First-principles data

* ordered Mo0.75W0.25O2 (Pm-3m): HSE06 hybrid DFT (remark: doubtful: the cell and its end members may not have kept one structure) energy of mixing ΔE_mix (reference states: MoO2 and WO2, both in space group Fm-3m) -106.4 meV/atom